DFT results

Formula	System	Theory	Remark	Result
2H-MoS2	Be_Mo	r2SCAN+rVV10	this charge state isn't settled	Bader charge of the Be atom (defect charge -3) 1.68 e
hexagonal BN	Be_B	r2SCAN+rVV10	-	Bader charge of the Be atom (defect charge -1) 1.71 e